Simulation summary

According to DFT-HSE06, Ru on Mo's site in free-standing monolayer 2H-MoS2 (remark: a charge is only barely stable; such values missed their lab check) has a transition level ε(0/-) measured from the VBM of 2.12 eV, a transition level ε(0/-) measured down from the CBM of 0.10 eV and a vacuum-referenced (0/-1) charge transition level of -4.26 eV. At the binary-encounter-Bethe (BEB) theory on Hartree-Fock orbitals with an ωB97M-V threshold level, gaseous Mo(C6H6) (name: (benzene)molybdenum) (remark: not checked against measurements) shows a kiz (Maxwellian, Te = 2 eV) of 3.8e-15 m³/s. At the r2SCAN+rVV10 level, a shorted MIM capacitor with a wurtzite ZnO(0001) dielectric and Ni(111) electrodes (single-domain film of 8 cation layers, abrupt interfaces, fcc-Ni coherently strained to the film) (remark: not checked against measurements; a band edge is near the Fermi level in r2SCAN+rVV10, so carriers may spill into the film) shows a zero-field OOP polarization of the mid-film geometry (layered-hexagonal ref.) of 87.4 μC/cm² and an electric displacement D at the film center of 89.4 μC/cm². At the ωB97M-V/SMD//B3LYP-D4 with no outer waters level, the dication [Ba(H2O)9]²⁺ in water (tricapped trigonal prismatic, singlet) shows a Ba partial atomic charge (IAO) of 1.83 e, an average intrinsic atomic orbital (IAO) charge per coordinated water molecule of 0.02 e and a maximum hydrogen IAO charge of 0.421 e.